Simulation summary

IrPCl2 in P3m1, No. 156 by r2SCAN+rVV10 -> electron density of states mass 1.1 m_e, effective density of conduction states at 300 K 2.9e+19 per cm³, distance to the next conduction band 0.85 eV, hole mass 3.1 m_e, hole density of states mass 17 m_e, effective density of valence states at 300 K 1.8e+21 per cm³
Rb3Na2Cl3F2 in I4/mmm, No. 139 by r2SCAN+rVV10 -> electron density of states mass 0.47 m_e, effective density of conduction states at 300 K 8e+18 per cm³, distance to the next conduction band 1.00 eV, hole mass 2.7 m_e, hole density of states mass 6.3 m_e, effective density of valence states at 300 K 4e+20 per cm³
TlAmMo2O8 in P4/nnc by r2SCAN meta-GGA -> electron density of states mass 1.7 m_e, effective density of conduction states at 300 K 5.5e+19 per cm³, distance to the next conduction band of its spin 0.18 eV, distance to the conduction bottom of the other spin 1.58 eV, hole density of states mass 25 m_e, effective density of valence states at 300 K 3.1e+21 per cm³
PaVI6 in P-31m, No. 162 by r2SCAN+U+rVV10 -> electron density of states mass 12 m_e, effective density of conduction states at 300 K 1.1e+21 per cm³, distance to the next conduction band of its spin 0.00 eV, distance to the conduction bottom of the other spin 0.25 eV, hole mass 20 m_e, hole density of states mass 10 m_e
Na4GaCr3O8 in R-3m, No. 166 by r2SCAN+U -> electron density of states mass 2.0 m_e, effective density of conduction states at 300 K 6.8e+19 per cm³, distance to the next conduction band of its spin 0.08 eV, hole mass 5.4 m_e, hole density of states mass 6.6 m_e, effective density of valence states at 300 K 4.3e+20 per cm³
FrRb4Br5 in Immm by r2SCAN+rVV10 -> electron density of states mass 0.37 m_e, effective density of conduction states at 300 K 5.7e+18 per cm³, distance to the next conduction band 1.02 eV, hole mass 1.3 m_e, hole density of states mass 5.1 m_e, effective density of valence states at 300 K 2.9e+20 per cm³
RbPuO3 in Pm-3m by r2SCAN meta-GGA -> electron density of states mass 44 m_e, effective density of conduction states at 300 K 7.4e+21 per cm³, distance to the next conduction band of its spin 0.17 eV, hole mass 1.9 m_e, hole density of states mass 4.6 m_e, effective density of valence states at 300 K 2.5e+20 per cm³
NH4NaMnP2O7·3H2O in Cc, No. 9 by r2SCAN+U -> electron density of states mass 0.50 m_e, effective density of conduction states at 300 K 9e+18 per cm³, distance to the next conduction band of its spin 1.08 eV, hole mass 25 m_e, hole density of states mass 15 m_e, effective density of valence states at 300 K 1.5e+21 per cm³
Ca2CuTeO6 in P2_1/c, No. 14 by r2SCAN meta-GGA -> electron density of states mass 7.1 m_e, effective density of conduction states at 300 K 4.8e+20 per cm³, distance to the next conduction band of its spin 0.12 eV, hole mass 3.1 m_e, hole density of states mass 5.7 m_e, effective density of valence states at 300 K 3.4e+20 per cm³
CsPbErCl6 in P312, No. 149 by r2SCAN+rVV10 -> electron density of states mass 2.4 m_e, effective density of conduction states at 300 K 9.4e+19 per cm³, distance to the next conduction band 0.29 eV, hole mass 9.4 m_e, hole density of states mass 8.9 m_e, effective density of valence states at 300 K 6.6e+20 per cm³
monoclinic silver dimolybdate in P2_1/c, No. 14 by r2SCAN meta-GGA -> electron density of states mass 13 m_e, effective density of conduction states at 300 K 1.1e+21 per cm³, distance to the next conduction band 0.00 eV, hole mass 2.9 m_e, hole density of states mass 5.6 m_e, effective density of valence states at 300 K 3.3e+20 per cm³
Na2RuH6 in Cmcm, No. 63 by r2SCAN meta-GGA -> electron density of states mass 1.3 m_e, effective density of conduction states at 300 K 3.8e+19 per cm³, distance to the next conduction band 1.39 eV, hole mass 1.7 m_e, hole density of states mass 3.4 m_e, effective density of valence states at 300 K 1.5e+20 per cm³